- Heusler ScPd₂Sn in Fm3̄m, under uniaxial strain of +2% in the [001] direction: CHGNet 0.3.0 (machine-learned potential) E(ε) − E(0) -0.158 meV per atom, uniaxial stress (tension positive) -0.141 GPa
- K3HCl2 in P-3m1, +1.5% uniaxial strain along [11-20]: PET-OMat-S (machine-learned potential) E(ε) − E(0) 0.387 meV per atom, uniaxial stress (tension positive) 0.277 GPa
- Hg5Se4Te in R3m, +1.2% uniaxial strain along [0001]: DFT-PBEsol E(ε) − E(0) 0.758 meV per atom, uniaxial stress (tension positive) 0.680 GPa
- ordered Mg₀.₂₅Hg₀.₂₅Zn₀.₅S in R3m, (0001) plane strained biaxially by +2.4%: DFT-PBEsol E(ε) − E(0) 8.564 meV per atom, ⟨σ∥⟩ (tension positive) 2.610 GPa
- HgIn₄Sb₄S in R3m, under uniaxial strain of -1% in the [11̄00] direction: DFT-HSE06 E(ε) − E(0) 0.710 meV per atom, uniaxial stress (tension positive) -0.664 GPa
- LiHSe in Cc, -0.8% uniaxial strain along [001]: optB88-vdW E(ε) − E(0) 0.098 meV per atom, uniaxial stress (tension positive) -0.202 GPa
- BeCd₂Te₃ in P3m1, (0001) plane strained biaxially by -1.2%: DFT-r2SCAN E(ε) − E(0) 2.100 meV per atom, ⟨σ∥⟩ (tension positive) -0.923 GPa
- ordered Zr₀.₇₅Ti₀.₂₅O₂ in P4̄3m, (001) plane strained biaxially by -1.6%: SevenNet-l3i5 (machine-learned potential) E(ε) − E(0) 6.403 meV per atom, ⟨σ∥⟩ (tension positive) -5.741 GPa
- orthorhombic Ag₃Sn, (001) plane strained biaxially by +1%: MACE-MPA-0 (machine-learned potential) E(ε) − E(0) 0.888 meV per atom, ⟨σ∥⟩ (tension positive) 0.730 GPa
- MgZnO2 in P4/mmm, -0.5% uniaxial strain along [110]: DFT (LDA) E(ε) − E(0) 0.186 meV per atom, uniaxial stress (tension positive) -1.146 GPa
- ZnTe, uniaxial strain ∥ [110]: +2.4%, transverse dimensions constant: SG4 E(ε) − E(0) 3.885 meV per atom, uniaxial stress (tension positive) 1.962 GPa
- B₂NP in R3m, +4.5% biaxial strain parallel to (101̄0), zero out-of-plane strain: GFN1-xTB (tight binding) E(ε) − E(0) 61.23 meV per atom, ⟨σ∥⟩ (tension positive) 22.27 GPa
- ordered CuIn₀.₅Ga₀.₅Te₂ in I4̄2m, +1.5% biaxial strain parallel to (001), zero out-of-plane strain: DFT-PBEsol E(ε) − E(0) 4.357 meV per atom, ⟨σ∥⟩ (tension positive) 1.609 GPa
- ordered Ga₀.₂₅Al₀.₇₅N in Cm, (001) plane strained biaxially by -1.5%: DFT-r2SCAN E(ε) − E(0) 6.583 meV per atom, ⟨σ∥⟩ (tension positive) -6.500 GPa
- ordered LiIn₀.₅Al₀.₅Se₀.₅S₁.₅ in P1, (001) plane strained biaxially by +1.6%: DFT-r2SCAN E(ε) − E(0) 1.381 meV per atom, ⟨σ∥⟩ (tension positive) 0.611 GPa
- Ca₄AuCu in I422, (001) plane strained biaxially by -2%: SevenNet-0 (machine-learned potential) E(ε) − E(0) 4.634 meV per atom, ⟨σ∥⟩ (tension positive) -1.294 GPa
- ordered In₀.₂₅Al₀.₇₅P₀.₂₅As₀.₇₅ in Pmm2, under uniaxial strain of -1% in the [010] direction: PET-MAD-S 1.6 (machine-learned potential) E(ε) − E(0) 0.726 meV per atom, uniaxial stress (tension positive) -1.002 GPa
- ordered Ga₀.₅Al₀.₅P in P4̄m2, (110) plane strained biaxially by -1.6%: DFT (LDA) E(ε) − E(0) 4.518 meV per atom, ⟨σ∥⟩ (tension positive) -2.306 GPa
- ordered Mg₀.₅Zn₀.₅S₀.₅Se₀.₅ in R3m, +3% biaxial strain parallel to (101̄0), zero out-of-plane strain: DFT-PBEsol E(ε) − E(0) 16.55 meV per atom, ⟨σ∥⟩ (tension positive) 3.692 GPa
- KMg₄SbBi₂ in P4/mmm, uniaxial strain ∥ [001]: +2.4%, transverse dimensions constant: DFT-r2SCAN E(ε) − E(0) 1.979 meV per atom, uniaxial stress (tension positive) 0.811 GPa
- MgZrIrIn in F4̄3m, (001) plane strained biaxially by +3%: LAK E(ε) − E(0) 13.03 meV per atom, ⟨σ∥⟩ (tension positive) 3.792 GPa
- PbSnSSe in R3m, +0.8% uniaxial strain along [1-100]: CHGNet 0.3.0 (machine-learned potential) E(ε) − E(0) 0.056 meV per atom, uniaxial stress (tension positive) 0.080 GPa
- B₂PAs in P4̄m2, strained +4.5% in shear between [100] and [001]: GFN1-xTB (tight binding) E(ε) − E(0) 12.29 meV per atom, τ_shear 6.983 GPa
- rhombohedral β-CuCNS, uniaxial strain ∥ [112̄0]: +2%, transverse dimensions constant: BLYP E(ε) − E(0) 1.125 meV per atom, uniaxial stress (tension positive) 0.930 GPa